DFT results

ordered Hf₀.₅Ti₀.₅S₂ [P4̄m2]
functional: r2SCAN+SOC
average electron effective mass: 0.21 mₑ

ScGa₂AlO₆ [Cm], biaxial ε_∥ = +3%, (001) plane
functional: LDA
average electron effective mass: 0.35 mₑ

MgCl₂ (magnesium chloride), 2D sheet
functional: PBE+D3(BJ)
average electron effective mass: 0.41 mₑ

WO3 [Cmcm], +4.5% shear strain between [001] and [100]
functional: r2SCAN
average electron effective mass: 0.38 mₑ
experiment: unstrained WO3 (P21/c): electron mass 0.9 m_e (298 K, approximate value)